{"formula": "amorphous InGaZnO4 of low density (4.75 g/cm³)", "case": "O atom (bonded to 2 Ga and 1 Zn; 3.00 Å from the defect) at an O vacancy (charge +2; the missing O was bonded to 1 In, 1 Ga and 1 Zn; nearest metals Zn at 1.7 Å, In at 2.3 Å, Ga at 2.3 Å, Ga at 3.3 Å and Zn at 3.5 Å)", "xc": "LAK on r²SCAN geometries", "remark": "such values missed their lab check; a learned potential made the glass", "¹⁷O quadrupole coupling C_Q (eQV_zz/h) [MHz]": 3.67}